Computed values

1. hydroxyl-covered monoclinic ZrO<sub>2</sub>(-111) with a bridging OH density of 4.5 × 10¹⁴ cm⁻², surface Zr atom (bonded to 6 O, and to S of the adsorbate; 1.8 Å below the adsorbate-free surface's top heavy atom; one of 2 alike) beside reacted H2S (split into SH (on Zr) and H (on O)), 0.75 nm⁻² coverage: PBEsol ΔSCF on r2SCAN+rVV10 geometries (remark: its lab check passed, but had no case like this; its calibration, in a metal, may not carry over; other products may be lower; less sure for a transition metal in a compound) Zr 3d5/2 BE (vs. E<sub>vac</sub> of the adsorbate-free surface, one-point calibration to experiment) 185.78 eV